Simulation summary

Task: estimate the rev-vdW-DF2 on r2SCAN+rVV10 geometries result for single N atom on free-standing graphene, V6 vacancy (one missing hexagon) (position: landing site).
Answer: largest opposing on-site moment, absolute value inside the PAW augmentation sphere 0.52 μB and m_max in the PAW sphere 0.52 μB

Task: estimate the r2SCAN+rVV10 result for single S atom on free-standing graphene, V6 vacancy (one missing hexagon) (position: landing site).
Answer: largest opposing on-site moment, absolute value inside the PAW augmentation sphere 0.57 μB and m_max in the PAW sphere 0.57 μB

Task: estimate the rev-vdW-DF2 on r2SCAN+rVV10 geometries result for one N2 molecule on free-standing graphene with a divacancy (at the transition state for passing through) (remark: bonds of the sheet break open; the gas bonds to the opening on its way, and may stay there; the molecule splits and forms again on the way; the molecule can also react with the sheet).
Answer: largest opposing on-site moment, absolute value inside the PAW augmentation sphere 0.37 μB and m_max in the PAW sphere 0.38 μB